First-principles data

| Formula | Symmetry | Method | Remark | Relative energy E_rel vs. the CsCl-type polymorph [meV per atom] |
|---|---|---|---|---|
| NiAl | R-3m, rhombohedral | SCAN | doubtful: it includes the strain energy of another functional's geometry | 313.0 |